Computed values

Task: estimate the PBEsol result for the band of the Si-O stretch of OH bonded to Si (mixed with the motion of the slab's own bonds; the 2nd highest in wavenumber of 3 such; 3 modes per cell) at the reacting site after the step O-H* + O-Ru(C5H5)* → (O)2Ru* + CpH (earlier: RuCp2 binds at O-H and loses Cp as CpH) on amorphous SiO$_{2}$ surface model (OH coverage = 4.1 nm⁻²) (1.5 nm² cell) (remark: not checked against measurements; one small patch, and a learned potential made the glass; the product may have lower forms).
Answer: infrared band strength per cell for out-of-plane polarisation 42 km/mol